* thermal IrCp(C4H6)/O2/H2 ALD of Ir on Ir(100), doses: 10 Pa for 2 s then 100 Pa for 10 s then 100 Pa for 10 s, with 5 s purges: a mean-field microkinetic model on rev-vdW-DF2 (worse than guessing on published processes) (remark: this model missed its lab check; the model has no sink for the precursor's carbon, so any that stays limits growth; self-limited growth) net per-cycle Ir growth at 100 °C 1.7 atoms/nm², net per-cycle Ir growth at 200 °C 1.7 atoms/nm², net per-cycle Ir growth at 300 °C 1.7 atoms/nm²
* Mg on the Ti sublattice at the (131) twin in C54 TiSi2, solute coverage 1.37 nm⁻², axes a < b < c: LAK + Landauer transport (remark: the same calculation in r2SCAN missed its lab check on pure metals' clean boundaries; may not be converged) change in specific resistance relative to the clean grain boundary 0.030 fΩ m², Sharvin-corrected specific resistance 1.94 fΩ m², average probability of electron reflection 54.9 %, Landauer conductance per unit cross-sectional area 0.2834 ×10¹⁵ S/m²